First-principles data

Formula & Symmetry & System & Functional & Remark & Result \\
\hline
C10HgMn2O10 & P-1 & at a pressure of 3 GPa & DFT-r2SCAN & - & hole conductivity effective mass (directional harmonic mean) 2.917 m0 \\
Ba3In2O6 & I4/mmm & -1.5% strain applied along the [100] axis & DFT-PBEsol & - & hole conductivity effective mass (directional harmonic mean) 0.954 m0; strain energy Es 0.709 meV/atom; uniaxial stress (+ tensile, − compressive) -0.794 GPa \\
C2H7NS & Cc & at a pressure of 3 GPa & TASK & - & hole conductivity effective mass (directional harmonic mean) 1.163 m0 \\
CO2 & P42/mnm & - & HSE06+D3 & doubtful & hole conductivity effective mass (directional harmonic mean) 3.473 m0 \\
C3H12AlN & R3m & (11-20) biaxial strain, ε∥ = +3.6%, ε⊥ = 0 & r2SCAN+D3(BJ) & doubtful & hole conductivity effective mass (directional harmonic mean) 3.748 m0 \\
In2PbCl2Br2 & C2/m & -1.2% biaxial strain in the (001) plane & rVV10 & - & hole conductivity effective mass (directional harmonic mean) 0.727 m0; strain energy Es 0.434 meV/atom; average of the two in-plane principal stresses (tension taken as positive) -0.173 GPa \\
KBaP & F-43m & -1.2% equibiaxial strain in (110) & DFT-r2SCAN & doubtful & hole conductivity effective mass (directional harmonic mean) 1.308 m0 \\
Bi2WO6 & Aea2 & - & DFT-PBEsol & - & hole conductivity effective mass (directional harmonic mean) 4.248 m0 \\
C13H10N4O5 & C2 & at 2 GPa & HSE06+D3(BJ) & doubtful & hole conductivity effective mass (directional harmonic mean) 2.474 m0 \\
lithium niobate-type MgTiO3 & - & +2% equibiaxial strain in (0001) & DFT-r2SCAN & - & hole conductivity effective mass (directional harmonic mean) 2.314 m0; strain energy Es 9.716 meV/atom; average of the two in-plane principal stresses (tension taken as positive) 7.460 GPa \\
La2GeCl2 & R-3m & - & r2SCAN+D3(BJ) & - & hole conductivity effective mass (directional harmonic mean) 0.878 m0 \\
wurtz-stannite AgCd2GaS4 & - & uniaxially strained by -3.6% along [001], zero transverse strain & PBEsol+D3(BJ) & - & hole conductivity effective mass (directional harmonic mean) 0.432 m0 \\